DFT results

## amorphous InGaZnO4 of low density (5.53 g/cm³), O atom (bonded to 4 In; 3.18 Å from the defect) at an O vacancy holding two H (charge +2; as one H on metal and a hydroxyl; the missing O was bonded to 2 In and 2 Zn; nearest metals In at 1.9 Å, In at 2.1 Å, Zn at 2.4 Å, Zn at 3.1 Å and Ga at 3.6 Å)
r2SCAN meta-GGA results
remark: such values missed their lab check; a learned potential made the glass
C_Q(¹⁷O): 2.09 MHz
EFG tensor asymmetry: 0.39

## amorphous In-Ga-Zn oxide (In:Ga:Zn = 2:1:1), O atom (bonded to 2 In, 1 Ga and 1 Zn at 1.93 to 2.42 Å), defect-free, quenched sample 4
r2SCAN with semicore states results
remark: such values missed their lab check; a learned potential made the glass
C_Q(¹⁷O): -1.93 MHz

## amorphous oxide with a metal composition of In:Ga:Zn = 1:1:4, O atom (bonded to 2 Ga and 1 Zn at 1.86 to 2.06 Å), pristine structure from quench run 1
r2SCAN meta-GGA results
remark: such values missed their lab check; a learned potential made the glass
C_Q(¹⁷O): 4.35 MHz
EFG tensor asymmetry: 0.49

## amorphous InZnO_x (In/Zn = 1/3), O atom (bonded to 4 Zn; 3.45 Å from the defect) at an O vacancy (charge 0; the missing O was bonded to 4 Zn; nearest metals Zn at 1.5 Å, Zn at 1.9 Å, Zn at 2.2 Å, Zn at 2.3 Å and Zn at 3.3 Å)
LAK on r2SCAN geometries results
remark: such values missed their lab check; a learned potential made the glass; includes a lasting rearrangement of the glass
C_Q(¹⁷O): 1.90 MHz

## amorphous oxide with a metal composition of In:Ga:Zn = 3:1:1, O atom (bonded to 3 In and 1 Zn; 3.65 Å from the defect) at an O vacancy holding one H (charge +1; as H on metal; the missing O was bonded to 3 In and 1 Ga; nearest metals Ga at 2.0 Å, In at 2.3 Å, In at 2.4 Å, In at 2.5 Å and In at 2.9 Å)
LAK on r2SCAN geometries results
remark: such values missed their lab check; a learned potential made the glass
C_Q(¹⁷O): 2.17 MHz

## amorphous oxide with a metal composition of In:Ga:Zn = 4:1:1, O atom (bonded to 3 In and 1 Zn; 3.84 Å from the defect) at interstitial H (charge -1; as H on metal; nearest metals In at 1.8 Å, Zn at 2.1 Å, In at 2.6 Å, Zn at 2.8 Å and In at 3.0 Å)
HSE06 on r2SCAN geometries results
remark: such values missed their lab check; a learned potential made the glass; usually not the lowest form at this charge
C_Q(¹⁷O): -2.12 MHz

## amorphous oxide with a metal composition of In:Ga:Zn = 4:2:3, O atom (neighbours Zn at 1.89 Å (which has 4 O), Zn at 1.94 Å (4 O), In at 2.02 Å (6 O); 3.25 Å from the defect) at an O vacancy holding one H (charge -1; as H on metal; the missing O was bonded to 2 In and 1 Ga; nearest metals Ga at 1.7 Å, In at 2.1 Å, Zn at 2.7 Å, In at 3.4 Å and Zn at 3.5 Å)
HSE06 on r2SCAN geometries results
remark: such values missed their lab check; a learned potential made the glass; it may ionize in a larger cell; metals trap two of the electrons, and in HSE06 such forms are almost never as stable as charge +1; includes a lasting rearrangement of the glass
C_Q(¹⁷O): 4.50 MHz
EFG tensor asymmetry: 0.65

## amorphous oxide with a metal composition of In:Ga:Zn = 2:1:2, O atom (bonded to 3 In at 2.03 to 2.36 Å), pristine structure from quench run 4
LAK on r2SCAN geometries results
remark: such values missed their lab check; a learned potential made the glass
C_Q(¹⁷O): 4.54 MHz

## amorphous oxide with a metal composition of In:Ga:Zn = 1:2:1, O atom (bonded to 3 Ga; 3.87 Å from the defect) at an O vacancy holding one H (charge -1; as H on metal; the missing O was bonded to 3 Ga; nearest metals In at 1.6 Å, Zn at 1.7 Å, In at 2.6 Å, Ga at 2.7 Å and Zn at 3.9 Å)
r2SCAN meta-GGA results
remark: such values missed their lab check; a learned potential made the glass; metals trap two of the electrons, and in HSE06 such forms are almost never as stable as charge +1
C_Q(¹⁷O): 6.12 MHz
EFG tensor asymmetry: 0.57

## amorphous oxide with a metal composition of In:Ga:Zn = 2:2:1, O atom (bonded to 2 Ga and 1 Zn at 1.82 to 1.99 Å), pristine structure from quench run 4
r2SCAN with semicore states results
remark: such values missed their lab check; a learned potential made the glass
C_Q(¹⁷O): 5.16 MHz

## amorphous GaZnO_x (Ga/Zn = 1/5), O atom (bonded to 4 Zn; 3.39 Å from the defect) at interstitial H (charge +1; as a hydroxyl; nearest metals Zn at 2.4 Å, Zn at 2.6 Å, Zn at 2.6 Å, Zn at 2.6 Å and Zn at 2.7 Å)
HSE06 on r2SCAN geometries results
remark: such values missed their lab check; a learned potential made the glass
C_Q(¹⁷O): 3.98 MHz

## amorphous oxide with a metal composition of In:Ga:Zn = 5:1:3, O atom (bonded to 2 In and 1 Zn; to 3 In and 1 Zn without the defect; 2.76 Å from the defect) at an O vacancy (charge +2; the missing O was bonded to 3 In; nearest metals In at 2.3 Å, In at 2.6 Å, In at 2.6 Å, Zn at 2.9 Å and In at 2.9 Å)
HSE06 on r2SCAN geometries results
remark: such values missed their lab check; a learned potential made the glass
C_Q(¹⁷O): 4.31 MHz

## amorphous oxide with a metal composition of In:Ga:Zn = 3:2:1, O atom (bonded to 3 In and 1 Zn at 1.99 to 2.27 Å), pristine structure from quench run 2
HSE06 on r2SCAN geometries results
remark: such values missed their lab check; a learned potential made the glass
C_Q(¹⁷O): 1.86 MHz

## amorphous InGaO_x (In/Ga = 1/5), O atom (bonded to 1 In and 2 Ga; 2.67 Å from the defect) at an O vacancy holding one H (charge +1; as H on metal; the missing O was bonded to 3 Ga; nearest metals Ga at 1.8 Å, Ga at 1.8 Å, Ga at 2.2 Å, Ga at 3.5 Å and Ga at 3.9 Å)
HSE06 on r2SCAN geometries results
remark: such values missed their lab check; a learned potential made the glass
C_Q(¹⁷O): 5.87 MHz

## amorphous In-Ga-Zn oxide (In:Ga:Zn = 1:1:2), O atom (bonded to 1 In, 1 Ga and 1 Zn; 2.36 Å from the defect) at an O vacancy holding two H (charge 0; as two H on metals; the missing O was bonded to 1 In, 1 Ga and 2 Zn; nearest metals In at 1.9 Å, Zn at 2.4 Å, Zn at 2.4 Å, Ga at 2.7 Å and Zn at 3.4 Å)
HSE06 on r2SCAN geometries results
remark: such values missed their lab check; a learned potential made the glass; includes a lasting rearrangement of the glass
C_Q(¹⁷O): 5.52 MHz

## amorphous oxide with a metal composition of In:Ga:Zn = 2:1:3, O atom (bonded to 2 In, 1 Ga and 1 Zn; 2.77 Å from the defect) at an O vacancy holding one H (charge +1; as H on metal; the missing O was bonded to 1 In, 1 Ga and 2 Zn; nearest metals Ga at 1.8 Å, Zn at 2.0 Å, Zn at 2.4 Å, In at 2.6 Å and Zn at 3.5 Å)
HSE06 on r2SCAN geometries results
remark: such values missed their lab check; a learned potential made the glass
C_Q(¹⁷O): 2.72 MHz